Computed values

At the r2SCAN+U level, Cr3 Fe2 O12 (#14) shows a largest atomic moment of 3.98 μB, a magnetisation of 0.00 T and a lead of parallel spins over the best other order of -8 meV per magnetic atom. According to r2SCAN meta-GGA, Fe4Co8Ga3Si (R-3m) has a largest atomic moment of 2.97 μB, a magnetisation of 1.37 T, a size of the spin polarisation at Fermi level of 51 % and a lead of parallel spins over the best other order of 94 meV per magnetic atom. At the r2SCAN+rVV10 level, ordered HgTa<sub>0.5</sub>Nb<sub>0.5</sub>S<sub>2</sub> (#6) shows a largest atomic moment of 0.25 μB, a magnetisation of 0.00 T, a size of the spin polarisation at Fermi level of 0.00 % and a lead of parallel spins over the best other order of -16 meV per magnetic atom. At the r2SCAN meta-GGA level, orthorhombic chromium orthovanadate (#63) shows a largest atomic moment of 2.34 μB, a magnetisation of 0.00 T and a lead of parallel spins over the best other order of -16 meV per magnetic atom. Experimentally, CrVO4 (Cmcm) has an ordered moment of 2.1 μB (for Cr, 4.2 K). At the r2SCANh level, Fe1 O2 Pt1 (#166) (remark: the magnetic order is undecided) shows a largest atomic moment of 3.93 μB, a magnetisation of 0.00 T and a lead of parallel spins over the best other order of -18 meV per magnetic atom. At the r2SCAN+U level, CrWO4 (Cmmm) shows a largest atomic moment of 2.47 μB, a magnetisation of 0.73 T and a lead of parallel spins over the best other order of 12 meV per magnetic atom. According to r2SCAN+U, MoBO3 (R-3c) has a largest atomic moment of 1.82 μB, a magnetisation of 0.00 T and a lead of parallel spins over the best other order of -9 meV per magnetic atom. According to r2SCAN+U, FeAl2O4 (I41/amd) has a largest atomic moment of 3.31 μB, a magnetisation of 0.00 T and a lead of parallel spins over the best other order of -15 meV per magnetic atom. According to r2SCAN+rVV10, Cr1 Fe1 H2 O4 (#160) has a largest atomic moment of 3.84 μB, a magnetisation of 0.00 T and a lead of parallel spins over the best other order of -36 meV per magnetic atom. According to r2SCAN meta-GGA, Cr1 Nb1 O6 Ti1 (#149) has a largest atomic moment of 2.32 μB, a magnetisation of 0.00 T and a lead of parallel spins over the best other order of -3 meV per magnetic atom. At the r2SCAN meta-GGA level, C3 Cr1 Hf2 (#194) shows a largest atomic moment of 1.44 μB, a magnetisation of 0.00 T, a size of the spin polarisation at Fermi level of 0.00 % and a lead of parallel spins over the best other order of -85 meV per magnetic atom. According to r2SCAN meta-GGA, B2 Fe5 Ir1 (#38) has a largest atomic moment of 3.15 μB, a magnetisation of 1.97 T, a size of the spin polarisation at Fermi level of 30 % and a lead of parallel spins over the best other order of 18 meV per magnetic atom. At the r2SCAN meta-GGA level, B4 Co1 Li2 Mn1 O12 V2 (#3) shows a largest atomic moment of 4.12 μB, a magnetisation of 0.00 T and a lead of parallel spins over the best other order of -20 meV per magnetic atom. At the HSE06+D3 level, titanium dichloride (TiCl<sub>2</sub>) (#194) shows a largest atomic moment of 1.20 μB and a magnetisation of 0.00 T. According to r2SCAN meta-GGA, Ir1 Mn1 O4 (#65) has a largest atomic moment of 2.71 μB, a magnetisation of 0.40 T, a size of the spin polarisation at Fermi level of 65 % and a lead of parallel spins over the best other order of 17 meV per magnetic atom. According to r2SCAN meta-GGA, NaNi6O12 (P-31m) (remark: the magnetic order is undecided) has a largest atomic moment of 0.18 μB, a magnetisation of 0.05 T, a size of the spin polarisation at Fermi level of 99 % and a lead of parallel spins over the best other order of 0.0 meV per magnetic atom.